Calculated properties

When Ge3Si3N8 [P-6] (+2% uniaxial strain along [0001]) is calculated with GGA-PBE, the mean transverse strain ε_trans is -0.392 %.
When hexagonal close-packed Re (uniaxial [1-100] strain of +1.6%, laterally clamped) is calculated with PET-OMat-S (machine-learned potential) (remark: without LO-TO splitting), the ω_max(Γ) is 114 1/cm.
When B7P8Sc [Pmm2, orthorhombic] is calculated with r²SCAN+D3(BJ), the density ρ is 2.310 g/cm3, the nearest-neighbor distance averaged over all atoms is 1.880 Å, the lattice constant a is 3.234 Å, the lattice constant b is 6.880 Å, the cell parameter along the c axis is 11.90 Å and the average nearest-neighbor distance at the 3-coordinate Sc site is 2.340 Å.
When Al2GaInN4 [P3m1, trigonal] (+2% (11-20) biaxial strain) is calculated with HSE06@PBE, the calculated direct gap Eg,dir is 1.804 eV.
When WMo [R-3m] is calculated with PET-MAD-S 1.6 (machine-learned potential), the cell volume per atom is 16 Å³/atom.
When I2Mg [R-3m, rhombohedral] is calculated with PBE+D3(BJ), the lowest q = 0 optical phonon frequency ν_opt (minus sign if imaginary) is 64.89 1/cm.
We ran GGA-PBE on AuCs [Pm-3m, cubic] (uniaxially strained by -1.5% along [111]) and found that its me* is 0.27 m_0.
When LiCH3O3 [Pna21] is calculated with HSE06@PBE, the calculated band gap Eg is 7.3 eV.
When Pb2SnSe4 [Ama2] is calculated with MACE-MPA-0 (machine-learned potential) (remark: without LO-TO splitting), the ω_max(Γ) is 209 1/cm.
We ran Buckingham (force field) on anatase O2Ti [I4_1/amd, tetragonal] and found that its relative total energy (Pnma phase taken as zero) is -242.9 meV/atom.
We ran DFT-LDA on Fe4P [Pm-3m, cubic] and found that its heat of formation is 0.5 eV/atom.
When PdAu [R-3m] (+2.4% uniaxial strain along [1-100]) is calculated with GGA-PBEsol, the cell volume per atom is 16 Å³/atom.